First-principles data

crystal  system  method  min. O-Mo interatomic distance, d_min [Å]  O solute Bader net charge [e]  atomic volume of the O solute (Voronoi) [Å³]
interstitial O at the asymmetric 48.9° grain boundary (1 -4 0)/(-10 -2 7) (Σ51) in bcc Mo  site ranked 102 of 121 from the most stable by a learned potential, 0.81 solute atoms per nm²  DFT-r2SCAN  1.98  -1.28  9.9